aqueous [B(C2O4)(OH)2]⁻, tetrahedral, singlet, ligand bound by 2 carboxyl O; ligand, in any protonation state: oxalate | B3LYP-D4/C-PCM with no outer waters | B–O(carboxyl) bond length 1.544 Å | bond length R(B–OH) 1.423 Å